Simulation summary

LiPdPb4 (I4/mcm) was studied in r2SCAN+rVV10, where its net magnetic moment equals 0.00 μB/atom.

Zn2Sn3O8 (P63mc, #186) was studied in r2SCAN, where its net magnetic moment equals 0.00 μB/atom.

SnP2Se3S3 (R3, #146) was studied in HSE06+D3, where its net magnetic moment equals 0.00 μB/atom.

Within r2SCAN, Co3Sn5Ge (C2/m, #12) is found to have a net magnetic moment of 0.21 μB/atom.

Within r2SCAN, Ca2Pd2Bi (Immm) is found to have a net magnetic moment of 0.00 μB/atom.

Within r2SCAN, Pd8Au2Te (C2/m) is found to have a net magnetic moment of 0.00 μB/atom.

Within r2SCAN, Sr8Co8O23 (I4/mmm, #139) (remark: the magnetic order is undecided) is found to have a net magnetic moment of 0.46 μB/atom.

Within r2SCAN+rVV10, RuVTe3 (P21/m, #11) is found to have a net magnetic moment of 0.00 μB/atom.

Within r2SCAN, La2Sn5 (Cmmm, #65) is found to have a net magnetic moment of 0.00 μB/atom.

Within r2SCAN, BaTi2O5 (C2) is found to have a net magnetic moment of 0.00 μB/atom.

CuAlP2S6 (R3, #146) was studied in r2SCAN+D4, where its net magnetic moment equals 0.00 μB/atom.

Ca3InSn3 (Imm2, #44) was studied in r2SCAN+rVV10, where its net magnetic moment equals 0.00 μB/atom.

VCo47Ga16 (Fmm2, #42) was studied in r2SCAN, where its net magnetic moment equals 1.23 μB/atom.

Within HSE06, La3AlO6 (Cmc21, #36) is found to have a net magnetic moment of 0.00 μB/atom.

Within r2SCAN, Pt5Zn2Si (Pbam, #55) is found to have a net magnetic moment of 0.00 μB/atom.

Within r2SCANh, Be16PbGe8Si7P32 (I-4, #82) is found to have a net magnetic moment of 0.00 μB/atom.

Er4ZnIn3 (P4/mmm) was studied in r2SCAN+rVV10 (remark: 4f moments left out), where its net magnetic moment equals 0.00 μB/atom.

Ho5AsTe5 (C2/m) was studied in r2SCAN+rVV10 (remark: 4f moments left out), where its net magnetic moment equals 0.00 μB/atom.

Te2Br2Cl2 (P1) was studied in r2SCAN+rVV10, where its net magnetic moment equals 0.00 μB/atom.

CuAl5Se8 (F-43m, #216) was studied in r2SCAN, where its net magnetic moment equals 0.00 μB/atom.

Within r2SCAN, Cu2SiTe3 (Cc, #9) is found to have a net magnetic moment of 0.00 μB/atom.

Hf15TcO32 (Cm) was studied in r2SCAN (remark: the magnetic order is undecided), where its net magnetic moment equals 0.06 μB/atom.

Ag16Hg8Ge7IrO32 (P1, #1) was studied in r2SCAN, where its net magnetic moment equals 0.00 μB/atom.

Within r2SCAN+rVV10, HgZn3S4 (I-42m, #121) is found to have a net magnetic moment of 0.00 μB/atom.

Within r2SCANh, GaAl15Si8Se8 (C2, #5) is found to have a net magnetic moment of 0.00 μB/atom.

KNaGeO3 (Pna21, #33) was studied in HSE06, where its net magnetic moment equals 0.00 μB/atom.

SrAu2SnSe4 (I222, #23) was studied in HSE06, where its net magnetic moment equals 0.00 μB/atom.

V20Si4C7P (Cmm2, #35) was studied in r2SCAN, where its net magnetic moment equals 0.00 μB/atom.

Within PBEsol, β-barium orthotitanate is found to have a net magnetic moment of 0.00 μB/atom.

Ti2MoPb (P4/mmm, #123) was studied in LDA, where its net magnetic moment equals 0.00 μB/atom.

Within r2SCAN+rVV10, Pd2S3 (Cmcm, #63) is found to have a net magnetic moment of 0.00 μB/atom.

Y2Co3Si (R-3m, #166) was studied in PBEsol, where its net magnetic moment equals 0.00 μB/atom.